Li3Ga2 in R-3m by DFT (r2SCAN) -> density 3.57 g/cm³, energy above competing phases -3 meV/atom, cohesive energy 2.44 eV/atom, states at Fermi level 0.18 per eV per atom